| formula | space group | functional | remark | result |
|---|---|---|---|---|
| O6 Ra1 Sb2 | P-31m, No. 162 | r²SCAN | doubtful | orientationally averaged effective hole mass (harmonic average) 1.930 mₑ |
| Rb6TeSF2 | Fm-3m | GGA-PBEsol | - | orientationally averaged effective hole mass (harmonic average) 0.877 mₑ; arithmetic mean of the Voigt and Reuss shear moduli 12.95 GPa; modulus of elasticity (Hill average) 32.39 GPa; ω_max(Γ) of the simulation cell 235.3 cm-1; Poisson's ratio from the Hill-averaged bulk and shear moduli 0.250; longitudinal sound speed in the polycrystalline material 3.201 km/s |